Computed values

[r2SCAN+rVV10] tetragonal Ra2ZrSe4 (I4/mmm): average QTAIM atomic volume of Ra = 32.9 Å^3, average QTAIM atomic volume of Zr = 12.9 Å^3, average QTAIM atomic volume of Se = 37.1 Å^3
[r2SCAN+rVV10] RbCuCdSe2 (Cmme): average QTAIM atomic volume of Rb = 28.5 Å^3, average QTAIM atomic volume of Cu = 18.9 Å^3, average QTAIM atomic volume of Cd = 19.7 Å^3, average QTAIM atomic volume of Se = 34.2 Å^3
[r2SCAN+U] Rb3CeY2O6 (C2/m): average QTAIM atomic volume of Rb = 23.6 Å^3, average QTAIM atomic volume of Ce = 18.3 Å^3, average QTAIM atomic volume of Y = 13.0 Å^3, average QTAIM atomic volume of O = 16.3 Å^3
[DFT (r2SCAN)] trigonal FrK2Yb(PO4)2 (P-3m1): average QTAIM atomic volume of Fr = 35.4 Å^3, average QTAIM atomic volume of K = 19.0 Å^3, average QTAIM atomic volume of Yb = 12.1 Å^3, average QTAIM atomic volume of P = 2.8 Å^3, average QTAIM atomic volume of O = 16.3 Å^3
[r2SCAN+rVV10] triclinic C20H12FeN8Pd (P-1): average QTAIM atomic volume of Fe = 7.5 Å^3, average QTAIM atomic volume of Pd = 20.0 Å^3, average QTAIM atomic volume of C = 10.8 Å^3, average QTAIM atomic volume of N = 14.8 Å^3, average QTAIM atomic volume of H = 6.6 Å^3
[DFT (r2SCAN)] BiPdSe (P213): average QTAIM atomic volume of Bi = 25.0 Å^3, average QTAIM atomic volume of Pd = 19.0 Å^3, average QTAIM atomic volume of Se = 24.6 Å^3
[DFT (r2SCAN)] Ba2PdZn3Ge4 (P-4m2): average QTAIM atomic volume of Ba = 25.3 Å^3, average QTAIM atomic volume of Pd = 21.6 Å^3, average QTAIM atomic volume of Zn = 16.9 Å^3, average QTAIM atomic volume of Ge = 23.1 Å^3
[r2SCAN+U] rhombohedral Bi25FeO39 (R3): average QTAIM atomic volume of Bi = 20.2 Å^3, average QTAIM atomic volume of Fe = 9.5 Å^3, average QTAIM atomic volume of O = 14.3 Å^3